[PW91] ScInGaAlS6 (space group R3) (remark: doubtful: it includes the strain energy of another functional's geometry): E_mix (ref. In₂GaAlS₆ and Sc₂GaAlS₆, both R3) = -1.906 meV atom⁻¹